First-principles data

tetragonal Sc3CoCu2 in P4/mmm by DFT-PBEsol => transverse wave speed cT in a polycrystalline solid 2.900 km s⁻¹, Debye temperature ΘD from the average sound velocity 384.1 K
cubic LaPt4Zn in F-43m, nickel replacing platinum, 1 in every 16 substituted by hybrid DFT (HSE06) => density of states within about 0.4 eV of the Fermi energy 0.307 states/eV per atom
CaMg2PBi in P3m1 by DFT (r2SCAN) => ΔEf -0.9 eV/atom
In2AlAsSb2 in F222 by hybrid DFT (HSE06) => computed band gap 0.0 eV
Nb3WS8 in Cm, neutral B interstitial, 36-atom cell, from the pure elements by r²SCAN+rVV10 (remark: doubtful: it includes the strain energy of another functional's geometry) => defect formation energy 0.2 eV
orthorhombic BaSrMgAs2 in Cmc21, (100)-oriented surface, t_film = 9.0 Å by HLE16 => ionisation energy 3.9 eV
Au7Ag5 in C2/m, (010) surface, 8.6 Å film by DFT (r2SCAN) => average nearest-neighbor distance 2.820 Å, slab thickness between the outermost nuclei 7.191 Å, shortest nearest-neighbor distance 2.796 Å
cubic Ca3Cu4Ga4 in I-43m, (001)-oriented surface, t_film = 11.1 Å by DFT (r2SCAN) => surface energy 1.3 J/m²
orthorhombic Cd2HgZnS4 in Pmm2, neutral zinc-on-cadmium antisite defect, relative to the pure elements, supercell of 32 atoms by r²SCAN+SOC (remark: doubtful: it includes the strain energy of another functional's geometry) => defect formation energy -0.3 eV
orthorhombic In4GeS3 in Pmmn, (100)-oriented surface, t_film = 8.3 Å by DFT-PBEsol => workfunction 4.0 eV
Ni6Zn2N, (111)-cut slab, around 12 Å in thickness, indices relative to the ordered structure's axes by N12 => workfunction 4.9 eV
tetragonal TiNi2ZnAl4 in I4/mmm, molybdenum replacing titanium, 1 in every 4 substituted by DFT (r2SCAN) => density of states within about 0.4 eV of the Fermi energy 0.330 states/eV per atom
tetragonal TaNi9Sb2 in P4/mmm, tungsten replacing tantalum, 1 in every 4 substituted by DFT (r2SCAN) => lattice parameter a 3.667 Å, c 11.06 Å, average of the 12 shortest interatomic distances from the doping site 2.534 Å, relative change in volume per atom -0.183 %
trigonal Ga2Al6N7P in P3m1, neutral nitrogen-site vacancy (site 6 of 7), relative to the pure elements, supercell of 48 atoms by r²SCAN+SOC (remark: doubtful: it includes the strain energy of another functional's geometry) => defect formation energy 5.7 eV
Sc2IrPd3Si4 in P-4m2 by r²SCAN+SOC => density of states within about 0.4 eV of the Fermi energy 0.395 states/eV per atom
monoclinic Mo2Ru3Ni in Cm by r²SCAN+rVV10 => computed band gap 0.0 eV
tetragonal Sc2Cu2Bi in P4/mbm, (101)-oriented surface, t_film = 8.4 Å by DFT-PBEsol => surface energy 1.3 J/m²
YAlGe in I4/mmm, Hf substituting for Y, 1 in 10 by DFT-PBEsol => density of states within about 0.4 eV of the Fermi energy 0.420 states/eV per atom
tetragonal BaCuPS4 in I-4, (100)-oriented surface, t_film = 6.8 Å by r²SCAN+SOC (remark: doubtful: it includes the strain energy of another functional's geometry) => surface energy 0.2 J/m²
2H-TaSe2 in P63/mmc, Zr substituting for Ta, 12.5% Zr by rev-vdW-DF2 (remark: doubtful: the cells may differ in a second way, such as a distortion that only some of them made, so their differences needn't come from the stated change) => density of states within about 0.4 eV of the Fermi energy 0.613 states/eV per atom
trigonal Sc3Pd2Al3Si in P31m, silver replacing palladium, 1 in every 12 substituted by DFT (r2SCAN) => density of states within about 0.4 eV of the Fermi energy 0.456 states/eV per atom
cubic MnIr3 in Pm-3m, (111)-oriented surface, t_film = 6.5 Å by hybrid DFT (HSE06) => workfunction 5.0 eV
monoclinic In3Ga2P5 in C2, (100)-oriented surface, t_film = 18.0 Å by DFT (LDA) => CBM depth below vacuum 3.7 eV
monoclinic Ti2WMoC4 in C2/m, (010)-oriented surface, t_film = 6.1 Å by DFT-PBEsol => density of states within about 0.2 eV of the Fermi energy 0.481 states/eV per atom
monoclinic Pb3GeSi14C2 in Pm by DFT (r2SCAN) => V/N 21 Å³ per atom
orthorhombic Ta2Ru in Cmcm, neutral ruthenium-site vacancy, 36-atom cell, Ru-rich growth conditions by DFT-PBEsol => defect formation energy 2.5 eV
monoclinic MgAl2GeO6 in C2/c, (110)-oriented surface, t_film = 12.5 Å by TASK => computed band gap 3.6 eV
ScInGaN3 in C2, neutral O interstitial, 36-atom cell, from the pure elements by hybrid DFT (HSE06) (remark: doubtful: it includes the strain energy of another functional's geometry) => defect formation energy 0.2 eV
monoclinic Zr2PtNiGe4 in Pm, neutral nickel-on-germanium antisite defect (next to 3 Ge, 2 Ni, 1 Pt and 3 Zr), 32-atom host supercell by HSEsol => density of states within about 0.4 eV of the Fermi energy 0.330 states/eV per atom
ThSi2-type YSi2, scandium replacing yttrium, 1 in every 10 substituted by DFT (r2SCAN) => substitutional energy 0.7 eV
trigonal Zr2Ni3CuGa2 in P3m1 by SevenNet-0 (machine-learned potential) => single-crystal elastic constant C44 34.61 GPa, Hill-averaged Poisson ratio 0.385, longitudinal wave speed cL in a polycrystal 5.058 km s⁻¹, transverse wave speed cT in a polycrystalline solid 2.189 km s⁻¹, Debye temperature ΘD from the average sound velocity 299.3 K
rock-salt ZrC in Fm-3m, gallium replacing zirconium, 1 in every 16 substituted by hybrid DFT (HSE06) => density of states within about 0.4 eV of the Fermi energy 0.186 states/eV per atom